formula; symmetry; system; method; remark; result
InGaZnO4; P2/m; W on In's site next to a vacancy of Ga, Ga and Zn ordered in rows, charge +2, spin 1, on the In site with 6 O at a mean 2.19 Å, about C1 symmetry, nucleus: Ga with 5 O at 1.86 to 2.17 Å, 4.01 Å from the atom with the most spin; r2SCAN on HSE06 geometries; -; "quadrupole coupling eQVzz/h of ⁶⁹Ga -12.1 MHz; net spin on the atom (in its Voronoi cell) -0.011 electrons"
wurtzite GaN; P63mc; interstitial Ni, charge +1, spin 1/2, about Cs symmetry, nucleus: Ga with 4 N at 1.90 to 2.10 Å and 1 Ni at 2.31 Å, 2.31 Å from the atom with the most spin, mean of 2 alike; PBEsol on HSE06 geometries; the sign means little, as η is near 1; quadrupole coupling eQVzz/h of ⁶⁹Ga 33.5 MHz
monoclinic gallium oxide; -; Cr_Ga, charge +2, spin 1/2, on the Ga site with 4 O at a mean 1.84 Å, about Cs symmetry, nucleus: Ga with 6 O at 1.91 to 2.14 Å, 3.4 Å from the atom with the most spin, mean of 2 alike; PBEsol on HSE06 geometries; -; "quadrupole coupling eQVzz/h of ⁶⁹Ga 23.0 MHz; net spin on the atom (in its Voronoi cell) 0.001 electrons"